First-principles data

r²SCAN+rVV10 predicts that tetragonal (P42/nmc) HfO2 with Ba on 6.25% of the cation sites and compensating vacancies on 3.12% of the O sites (clamped to the polar phase's (001) plane at +2% biaxial strain, in its own lowest orientation, one quasi-random Hf30Ba2O62 cell) (remark: the tetragonal cell is distorted, and is tetragonal only on average) has a d_mean(Ba), bond length of 2.637 angstrom.